Computed values

HSE06 gives a (001)-oriented surface of Bi2SO6 [#15] (film thickness 11.7 Å) a theoretical Eg (direct) of 4.553 eV.

r²SCAN+D3(BJ) predicts that V substituting for Mo in 2H-MoSe2 [P63/mmc] (12.5% V) (remark: doubtful: the moment doesn't fit the electron count, so bands are partly filled on this k-mesh) has a net magnetic moment of the simulation cell (spin only) of 0.688 Bohr magnetons and a maximum atom-resolved spin moment of 0.477 Bohr magnetons.

r2SCAN predicts that As substituting for Se (site 3 of 5) in Hf2Zr3Se10 [P-1] (1 in 20) (remark: doubtful: it includes the strain energy of another functional's geometry) has a substitution energy E_sub of 2.28 eV.

r²SCAN+D3(BJ) predicts that Ge3SiC4 [#187] has an a of 3.179 Å and a unit-cell edge length c of 13.83 Å.

PBEsol predicts that O substituting for P (site 3 of 3) in Ga4Al3P7 [R3] (1 in 21) has a substitution energy E_sub of -0.52 eV.

PET-OMat-S (machine-learned potential) predicts that a (100)-oriented surface of La2RuZn4 [#129] (film thickness 7.1 Å) has a surface energy of 0.87 J m-2.

HSE06 predicts that a (001)-oriented surface of RhAg2F8 [#12] (film thickness 8.7 Å) (remark: doubtful) has a theoretical band gap of 0.92 eV.

r2SCAN gives a (101)-oriented surface of Fe5Pt4Pd [#123] (film thickness 10.6 Å) a DOS within ~0.2 eV of EF of 0.583 states/eV per atom, a spin polarization around the Fermi energy of -47.94 % and a maximum atom-resolved spin moment of 3.427 Bohr magnetons.

TM predicts that a neutral Li interstitial defect (Li_i) in Ba2SrB2O6 [#12] (calculated in a cell of 33 atoms) has a net magnetic moment of the simulation cell (spin only) of 0.926 Bohr magnetons and a maximum atom-resolved spin moment of 0.044 Bohr magnetons.

r2SCAN gives a neutral Fe-on-Pt antisite defect (FePt) in Fe3PtPd2 [#47] (calculated in a cell of 36 atoms) a DOS within ~0.4 eV of EF of 0.676 states/eV per atom, a spin polarization around the Fermi energy of -62.86 %, a net magnetic moment of the simulation cell (spin only) of 65.69 Bohr magnetons and a maximum atom-resolved spin moment of 3.312 Bohr magnetons.

LDA gives Sr2Pd3ZnAl4 [#115] a DOS within ~0.4 eV of EF of 0.554 states/eV per atom.

PBEsol predicts that beta-CoGa has a DOS within ~0.4 eV of EF of 0.619 states/eV per atom.

GW (G0W0 from r²SCAN) gives a neutral Se-on-S antisite in FeSeS [P21/c] (24-atom cell) a theoretical largest gap near EF of 1.425 eV and a theoretical occupied-unoccupied gap of 1.425 eV.

HSE06 gives Mg5Zn2In [Fmmm] a DOS within ~0.4 eV of EF of 0.342 states/eV per atom.

HSE06 predicts that a (001)-oriented surface of Ag2ClF2 [#70] (film thickness 7.1 Å) (remark: doubtful: it includes the strain energy of another functional's geometry) has a surface energy of 0.04 J m-2.

r2SCAN predicts that a Hg-on-In substitution (HgIn) (site 3 of 3) in In5Ga2Sb7 [#22] (substituted fraction x = 1/15) has an a of 3.187 Å, a lattice parameter b of 8.113 Å, a unit-cell edge length c of 57.09 Å, an average distance from the impurity site to the 6 nearest atoms of 3.061 Å and a relative change in mean atomic volume of -0.354 %.

HSE06 predicts that the (101) surface of Sc2PdCu2 [P4/mbm] (12.3 Å film) has a DOS within ~0.2 eV of EF of 0.567 states/eV per atom.

N12 gives the (001) surface of pyrite-type GeN2 [Pa-3] (9.4 Å film) a valence band maximum below the vacuum level of 4.80 eV.

r2SCAN gives a Rh-on-Y substitution (RhY) in AlB2-type YB2 (substituted fraction x = 1/8) a DOS within ~0.4 eV of EF of 0.248 states/eV per atom.

PBEsol predicts that a (11-20)-oriented surface of KRhF6 [#166] (film thickness 7.5 Å) has a net spin moment of 0.25 Bohr magnetons per atom.

PBEsol+D3(BJ) gives the (11-20) surface of BaZnGe [P63/mmc] (8.8 Å film) an electron affinity χ of 2.92 eV.

r2SCAN gives a S-on-Cr substitution (SCr) in C40 CrSi2 [#180] (substituted fraction x = 1/9) a substitution energy E_sub of 4.94 eV.

r2SCAN gives a neutral Si vacancy (site 2 of 2) in Fe2AlSi [Pm-3m] (32-atom cell, from the pure elements) an E_f of 2.82 eV.

PBEsol predicts that Pt2CoNi4Al7 [#6] has a volume of 12.4 Å3/atom.